Calculated properties

Sc2ZrPd (space group No. 123), V_Sc[0] defect, 32-atom cell, from the pure elements | HSE (remark: doubtful: it includes the strain energy of another functional's geometry) | defect formation energy 2.3 eV
Rb2TeN2 (space group No. 15), V_Rb[0] defect, 30-atom cell, from the pure elements | r²SCAN | defect formation energy 2.9 eV